Simulation summary

* low-cristobalite SiO2(101) with 4.9 single silanol groups per square nanometre, reaction O-Co(EtCp)* + H2O → O-Co(OH)* + EtCpH (co-reactant's ligand exchange; following O-H* + Co(EtCp)2 → O-Co(EtCp)* + EtCpH; the grafted Co is bonded to one O and one OH of the surface), 1.63 nm² cell: transition-state theory on rev-vdW-DF2//r2SCAN+rVV10 (remark: r2SCAN+rVV10 missed its lab check on barriers; a spin crossing wasn't calculated; its electronic state is in doubt; the products lie above the transition state) log10 of the rate constant of crossing the barrier in s⁻¹ (from the adsorbed state, 100 °C) -5.4, log10 of the rate constant of crossing the barrier in s⁻¹ (from the adsorbed state, 200 °C) -1.4, log10 of the rate constant of crossing the barrier in s⁻¹ (from the adsorbed state, 300 °C) 1.2, log10 of the rate constant of crossing the barrier in s⁻¹ (from the adsorbed state, 400 °C) 3.0
* hydrogen-passivated Si(100)-2×1 surface with one H bonded to each dimer Si atom, reaction Si-H* + W(NtBu)2(NMe2)2 → Si-NMe2* + WH(NtBu)2(NMe2) (ligand's swap with surface hydrogen), 1.18 nm² cell: transition-state theory on HSE06-D3(BJ)//r2SCAN+rVV10 with a ωB97M-V cluster correction (remark: not checked against measurements) log10 of the rate constant of crossing the barrier in s⁻¹ (from the adsorbed state, 100 °C) -0.7, log10 of the rate constant of crossing the barrier in s⁻¹ (from the adsorbed state, 200 °C) 2.0, log10 of the rate constant of crossing the barrier in s⁻¹ (from the adsorbed state, 300 °C) 3.7, log10 of the rate constant of crossing the barrier in s⁻¹ (from the adsorbed state, 400 °C) 5.0
* beta-Si3N4 (0001) surface, 6.0 NH2/nm² + 6.0 NH/nm², reaction N-ZrCl3* + NH3 + NH3 → N-ZrCl2(NH2)* + NH3·HCl (co-reactant's ligand exchange; following N-H* + ZrCl4 → N-ZrCl3* + HCl; the grafted Zr is bonded to one N and three NH2 of the surface), 1.50 nm² cell: transition-state theory on rev-vdW-DF2//r2SCAN+rVV10 (remark: r2SCAN+rVV10 missed its lab check on barriers; the products lie above the transition state; this method's largest rise lies between other states) log10 of the rate constant of crossing the barrier in s⁻¹ (from the adsorbed state, 100 °C) 1.7, log10 of the rate constant of crossing the barrier in s⁻¹ (from the adsorbed state, 200 °C) 3.5, log10 of the rate constant of crossing the barrier in s⁻¹ (from the adsorbed state, 300 °C) 4.6, log10 of the rate constant of crossing the barrier in s⁻¹ (from the adsorbed state, 400 °C) 5.4